compound & space group & theory & atomic volume [Å^3/atom] \\
\hline
K$_3$O(N$_3$) & P4/mmm, #123 & r²SCAN+rVV10 & 20.8 \\